Calculated properties

[r2SCAN+rVV10] a-HfO2 with an OH site density of 6.7 sites/nm², reaction [C5H7O2]* + Hf(MeCp)2Me2 → Me* + [C5H7O2]Hf(MeCp)2Me* (Hf(MeCp)2Me2 = dimethylbis(methylcyclopentadienyl)hafnium) at a full inhibitor layer of acetylacetone (enol) (bound by Hacac + OH* → C5H7O2* + H2O; 3.3 per nm²), less one molecule per cell,, cell footprint 1.19 nm² (remark: an unconfirmed saddle; one patch of a glass that a learned potential made): shorter forming-or-breaking Hf-O distance at the TS = 2.21 Å, larger reactive Hf-O separation at the transition state = 4.05 Å, shorter forming-or-breaking C-Hf distance at the TS = 2.52 Å, larger reactive C-Hf separation at the transition state = 2.63 Å
[transition-state theory on optB88-vdW//r2SCAN+rVV10] bare Cu(111), reaction Ru(PhEt)(Et-chd) → Ru(PhEt)* + Et-chd* (Ru(PhEt)(Et-chd) = (1-ethyl-1,4-cyclohexadiene)(ethylbenzene)ruthenium) at a full inhibitor layer of pyridine (bound by pyridine → C5H4N* + ½ H2; 4.7 per nm²), 1.48 nm² cell, gas at 10 Pa (remark: not checked against measurements; a surface atom is drawn up, over an unknown barrier; from a constrained structure, not a true saddle; its electronic state is in doubt; with estimated vibrations): log10 k_fwd (k_fwd in s⁻¹, adsorbed reactant) at 250 °C = -19.3